Computed values

Q: What does r2SCAN molecular dynamics give for the recoil ejection of CuS from the surface of (111)-oriented copper with 1.5 × 10¹⁴ sulfur atoms/cm² added to its bare surface (kick along the outward normal to the group CuS as a whole with ligands that it shared with its neighbours, which has 9 Cu-Cu and 2 S-Cu bonds to the surface and whose Cu lies 1.60 Å below the highest atom, 0.66 nm² cell at 0 K, one trajectory after a recoil of 9.019 eV)?
A: The peak force opposing CuS ejection is 2.93 eV/Å, the height gain of the CuS at peak restoring force is 1.06 Å, the angle of departure from the surface normal as the recoiling CuS comes clear is 8 degrees, the lateral kinetic energy of CuS as it clears the surface is 0.02 eV, the rovibrational kinetic energy of CuS as it clears the surface is 1.19 eV and the total kinetic energy of the slab atoms at the moment the CuS comes clear is 0.27 eV.